With r2SCAN meta-GGA, we obtain for a Rh-for-Sr substitution (RhSr) in cubic perovskite strontium ferrate(IV) (space group Pm-3m, cubic) (1 in 7) a lattice parameter along the a axis of 3.850 Å and a ΔV/V (per-atom volumes) of 1.733 %.
Calculations on Al₂S₃SeTe (space group Cm) with SevenNet-0+D3(BJ) (machine-learned potential) yield an E<sub>form</sub> of -0.62 eV/atom.
With r2SCAN meta-GGA, we obtain for a Ge-for-Ga substitution (GeGa) in AlGaPdLa (space group R3m, rhombohedral) (1 in 8) a lattice parameter along the a axis of 4.272 Å, a unit-cell parameter c of 16.48 Å, a doped-site bond distance d<sub>avg</sub>, averaged over the 6 nearest neighbours of 2.706 Å and a ΔV/V (per-atom volumes) of -0.226 %.
Calculations on hexagonal uranium(V,VI) oxide with PBEsol+U+SOC (remark: doubtful: the moment doesn't fit the electron count, so bands are partly filled on this k-mesh) yield a largest atomic spin magnetic moment of 0.414 μ_B and a maximum absolute local orbital moment of 1.252 μ_B.
With DFT (PBEsol), we obtain for CoFe<sub>3</sub>Mo (space group P1, triclinic) a bulk modulus B<sub>0</sub> of 229 GPa.
Calculations on Ru substituting for Rh in Heusler Rh2CuSn (space group Fm-3m) (1 in 16) with HSE06 hybrid DFT yield a D(E) averaged from about 0.4 eV below to about 0.4 eV above E<sub>F</sub> of 0.322 states/eV per atom.
Calculations on the (11-20) surface plane of LaK<sub>3</sub>Br<sub>6</sub> (space group R-3, rhombohedral) (16.5 Å film) with DFT (PBEsol) yield a conduction band minimum below the vacuum level of 3.02 eV.
Calculations on the (110) surface plane of AlAu<sub>2</sub>Zr (space group Fm-3m, cubic) (7.0 Å film) with optPBE-vdW (remark: doubtful: it includes the strain energy of another functional's geometry) yield a surface energy per unit area of 1.35 J/m².
Calculations on WGeAs (space group C2/m) with DFT (PBEsol) yield a mean atomic volume of 16.6 Å³ per atom.
With DFT (PBEsol), we obtain for a neutral Hg-on-Ba antisite (HgBa) in SnHgSrBa (space group F-43m, cubic) (32-atom cell, from the pure elements) a formation energy E<sub>f</sub> of 1.60 eV.
With DFT (PBEsol), we obtain for AuCoLa<sub>2</sub>C (space group P4/mmm, tetragonal) a mean atomic volume of 20.2 Å³ per atom.
Calculations on a neutral Nb-on-Mo antisite (NbMo) in MoNb<sub>6</sub>TaC<sub>4</sub> (space group P3m1, trigonal) (48-atom cell, from the pure elements) with r2SCAN+SOC (remark: doubtful: it includes the strain energy of another functional's geometry) yield a formation energy E<sub>f</sub> of -0.64 eV.
With HSE06 hybrid DFT, we obtain for a P-for-S substitution (PS) (site 1 of 3) in AlBa<sub>2</sub>LiS<sub>4</sub> (space group P2<sub>1</sub>/m, monoclinic) (1 in 16) (remark: doubtful: it includes the strain energy of another functional's geometry) a substitution energy of 2.91 eV.
Calculations on a neutral Nb-on-Rh antisite (NbRh) in RhFeNb<sub>6</sub> (space group Pm-3, cubic) (32-atom cell) with OFR2 yield a D(E) averaged from about 0.4 eV below to about 0.4 eV above E<sub>F</sub> of 0.879 states/eV per atom.
Calculations on the (110) surface plane of Al<sub>5</sub>CuRh<sub>4</sub> (space group P4/mmm, tetragonal) (8.4 Å film) with HISS (remark: doubtful: it includes the strain energy of another functional's geometry) yield a surface energy per unit area of 2.00 J/m².
Calculations on a Br-for-S substitution (BrS) (site 1 of 4) in ZrTeS<sub>4</sub> (space group Pmn2<sub>1</sub>, orthorhombic) (1 in 16) with HSE06+D3(BJ) (remark: doubtful) yield a total spin magnetic moment of the cell of 0.500 μ_B and a largest atomic spin magnetic moment of 0.165 μ_B.